Compound & Symmetry & Functional & Result \\
\hline
Cs3CaCd2F9 & P-3m1 & r²SCAN & Bader volume averaged over Cs sites 31.9 Å³; Bader volume averaged over Ca sites 11.4 Å³; Bader volume averaged over Cd sites 14.0 Å³; Bader volume averaged over F sites 15.1 Å³ \\
Zn$_{4}$Ir$_{4}$Sr$_{3}$ & I$\bar{4}$3m & r²SCAN & elastic stiffness constant C$_{11}$ 147 GPa; elastic stiffness constant C$_{12}$ 66.3 GPa; elastic stiffness constant C$_{44}$ 49.9 GPa \\
RhCrCl$_{6}$ & C2 & r2SCAN+U+rVV10 & Rh–Cl nearest-neighbor distance 2.34 Å; Cr–Cl nearest-neighbor distance 2.35 Å \\
Mg$_{5}$ScY$_{6}$ & Immm & r²SCAN & Y–Mg nearest-neighbor distance 3.27 Å; Y–Sc nearest-neighbor distance 3.32 Å \\